| Compound | Space group | Functional | Cr 3d PDOS per atom integrated over occupied states | Mean energy of the filled chromium 3d states measured from the Fermi level [eV] | Ru 4d PDOS per atom integrated over occupied states | Mean energy of the filled ruthenium 4d states measured from the Fermi level [eV] | Pd 4d PDOS per atom integrated over occupied states | Mean energy of the filled palladium 4d states measured from the Fermi level [eV] |
|---|---|---|---|---|---|---|---|---|
| cubic Cr$_{4}$RuPd | F-43m, cubic | DFT (r2SCAN) | 5.2 | -2.45 | 7.3 | -2.86 | 9.1 | -4.06 |